Simulation summary

CaMgGa3 (#119) by DFT (r2SCAN) -> average net Bader charge per Ca atom 1.39 e, average net Bader charge per Mg atom 1.50 e, average net Bader charge per Ga atom -0.96 e
EuIn2 (P63/mmc) by DFT (r2SCAN) -> average net Bader charge per Eu atom 1.20 e, average net Bader charge per In atom -0.60 e
TlGeRuO6 (#149) by DFT (r2SCAN) -> average net Bader charge per Tl atom 1.75 e, average net Bader charge per Ge atom 2.53 e, average net Bader charge per Ru atom 2.15 e, average net Bader charge per O atom -1.07 e
Y2Au4Al (#166) by DFT (r2SCAN) -> average net Bader charge per Y atom 1.85 e, average net Bader charge per Au atom -1.31 e, average net Bader charge per Al atom 1.54 e
Y3RuAg2 (#123) by DFT (r2SCAN) -> average net Bader charge per Y atom 1.56 e, average net Bader charge per Ru atom -1.88 e, average net Bader charge per Ag atom -1.40 e
La2RuIn3 (#194) by DFT (r2SCAN) -> average net Bader charge per La atom 1.26 e, average net Bader charge per Ru atom -1.09 e, average net Bader charge per In atom -0.48 e
ScZrZnGa (#216) by DFT (r2SCAN) -> average net Bader charge per Sc atom 1.39 e, average net Bader charge per Zr atom 1.01 e, average net Bader charge per Zn atom -1.00 e, average net Bader charge per Ga atom -1.40 e
K5NaO2Br2 (Amm2) by r2SCAN+rVV10 -> average net Bader charge per K atom 0.79 e, average net Bader charge per Na atom 0.82 e, average net Bader charge per O atom -1.54 e, average net Bader charge per Br atom -0.86 e
BaSrSi2 (Pmc21) by DFT (r2SCAN) -> average net Bader charge per Ba atom 1.08 e, average net Bader charge per Sr atom 1.30 e, average net Bader charge per Si atom -1.19 e
Ti3Ni7 (#12) by DFT (r2SCAN) -> average net Bader charge per Ti atom 1.41 e, average net Bader charge per Ni atom -0.60 e
La2RuRhP2O2 (P-4m2) by DFT (r2SCAN) -> average net Bader charge per La atom 2.01 e, average net Bader charge per Ru atom -0.07 e, average net Bader charge per Rh atom -0.26 e, average net Bader charge per P atom -0.50 e, average net Bader charge per O atom -1.34 e
AgSeS (#10) by DFT (r2SCAN) -> average net Bader charge per Ag atom 0.46 e, average net Bader charge per Se atom -0.18 e, average net Bader charge per S atom -0.28 e
Zr2CoCu (#38) by DFT (r2SCAN) -> average net Bader charge per Zr atom 1.38 e, average net Bader charge per Co atom -1.43 e, average net Bader charge per Cu atom -1.33 e
NiCo3O8 (R-3m) by r2SCAN+U+rVV10 -> average net Bader charge per Ni atom 1.55 e, average net Bader charge per Co atom 1.69 e, average net Bader charge per O atom -0.83 e
Ba4Al3Si (#25) by DFT (r2SCAN) -> average net Bader charge per Ba atom 1.11 e, average net Bader charge per Al atom -0.79 e, average net Bader charge per Si atom -2.06 e
BaSr2CoF8 (#10) by r2SCAN+U -> average net Bader charge per Ba atom 1.70 e, average net Bader charge per Sr atom 1.72 e, average net Bader charge per Co atom 1.56 e, average net Bader charge per F atom -0.84 e
CoGa3 (Pnma) by DFT (r2SCAN) -> average net Bader charge per Co atom -0.58 e, average net Bader charge per Ga atom 0.19 e
ordered ZrZnIn0.5Ga0.5 (#187) by DFT (r2SCAN) -> average net Bader charge per Zr atom 1.24 e, average net Bader charge per Zn atom -0.49 e, average net Bader charge per In atom -0.72 e, average net Bader charge per Ga atom -0.78 e
TiNi6Al5 (#71) by DFT (r2SCAN) -> average net Bader charge per Ti atom 1.42 e, average net Bader charge per Ni atom -1.72 e, average net Bader charge per Al atom 1.78 e
BaLaAu (#63) by DFT (r2SCAN) -> average net Bader charge per Ba atom 1.12 e, average net Bader charge per La atom 0.45 e, average net Bader charge per Au atom -1.57 e
Rb2NaAsBr6 (P21/c) by r2SCAN+rVV10 -> average net Bader charge per Rb atom 0.86 e, average net Bader charge per Na atom 0.87 e, average net Bader charge per As atom 1.09 e, average net Bader charge per Br atom -0.61 e
La2Fe3Co (#166) by DFT (r2SCAN) -> average net Bader charge per La atom 1.01 e, average net Bader charge per Fe atom -0.42 e, average net Bader charge per Co atom -0.75 e
Y2CoIn (P4/mmm) by DFT (r2SCAN) -> average net Bader charge per Y atom 1.45 e, average net Bader charge per Co atom -1.59 e, average net Bader charge per In atom -1.31 e
MgPd12Au3 (#123) by DFT (r2SCAN) -> average net Bader charge per Mg atom 1.62 e, average net Bader charge per Pd atom -0.10 e, average net Bader charge per Au atom -0.16 e
V2SiTe4 (#14) by r2SCAN+rVV10 -> average net Bader charge per V atom 1.04 e, average net Bader charge per Si atom 0.05 e, average net Bader charge per Te atom -0.53 e
La7Pt2Au2 (#44) by DFT (r2SCAN) -> average net Bader charge per La atom 1.13 e, average net Bader charge per Pt atom -2.04 e, average net Bader charge per Au atom -1.93 e
V3Zn3Al (#176) by DFT (r2SCAN) -> average net Bader charge per V atom 0.37 e, average net Bader charge per Zn atom -0.40 e, average net Bader charge per Al atom 0.09 e
Ca4AsI5 (#12) by r2SCAN+rVV10 -> average net Bader charge per Ca atom 1.49 e, average net Bader charge per As atom -2.03 e, average net Bader charge per I atom -0.78 e
CsNaPdAs2 (#63) by r2SCAN+rVV10 -> average net Bader charge per Cs atom 0.70 e, average net Bader charge per Na atom 0.84 e, average net Bader charge per Pd atom -0.32 e, average net Bader charge per As atom -0.61 e
Ba2MnInS5 (#36) by r2SCAN+rVV10 -> average net Bader charge per Ba atom 1.49 e, average net Bader charge per Mn atom 1.24 e, average net Bader charge per In atom 1.40 e, average net Bader charge per S atom -1.12 e
Zn2SiO5 (#44) by DFT (r2SCAN) -> average net Bader charge per Zn atom 1.37 e, average net Bader charge per Si atom 3.32 e, average net Bader charge per O atom -1.21 e
Ca3Al3P (#11) by DFT (r2SCAN) -> average net Bader charge per Ca atom 1.36 e, average net Bader charge per Al atom -0.65 e, average net Bader charge per P atom -2.14 e